Computed values

Within an optimally tuned hybrid (PBE-based), trigonal MgTe (magnesium telluride) [P-3m1, #164] is found to have a tuned short-range exact-exchange mixing parameter of 35.9 % and a spread Ω of the Wannier function used in the optimal tuning of 4.48 Å². Within an optimally tuned hybrid (PBE-based), orthorhombic zinc tin nitride [Pna2<sub>1</sub>, #33] is found to have a tuned short-range exact-exchange mixing parameter of 17.9 % and a spread Ω of the Wannier function used in the optimal tuning of 1.59 Å². orthorhombic BaZrSe<sub>3</sub> (barium zirconium selenide) [Pnma, #62] was studied in an optimally tuned hybrid (PBE-based), where its tuned short-range exact-exchange mixing parameter equals 30.9 % and its spread Ω of the Wannier function used in the optimal tuning equals 2.94 Å². rhombohedral YRhW<sub>3</sub>O<sub>12</sub> [R-3, #148] was studied in an optimally tuned hybrid (PBE-based), where its tuned short-range exact-exchange mixing parameter equals 18.0 % and its spread Ω of the Wannier function used in the optimal tuning equals 4.73 Å². rhombohedral CaLuAgTe<sub>3</sub> [R3m, #160] was studied in an optimally tuned hybrid (PBE-based), where its tuned short-range exact-exchange mixing parameter equals 36.9 % and its spread Ω of the Wannier function used in the optimal tuning equals 3.16 Å². zinc-blende gallium arsenide [F-43m, #216] was studied in an optimally tuned hybrid (PBE-based), where its tuned short-range exact-exchange mixing parameter equals 25.3 % and its spread Ω of the Wannier function used in the optimal tuning equals 3.67 Å².